tetragonal AlGaCu2Se4 (I-4, #82) by HSE06 => formation enthalpy -0.72 eV/atom